Simulation summary

r2SCAN+rVV10 gives the reaction AsH2* + H* → AsH* + H2(g) (elimination from an adsorbed fragment; the group's H leaves with the other site's H) at neighbouring atoms of two dimers in one row (Si-AsH2 and Si-H) on otherwise H-terminated Si(001)-(2×1) (A = 2.36 nm² per surface cell) (remark: not checked against measurements; a spin crossing wasn't calculated; its electronic state is in doubt; the path's product lies well above the lowest; the saddle may be that of another motion) an activation energy of the reverse reaction starting from the adsorbed products of 0.04 eV.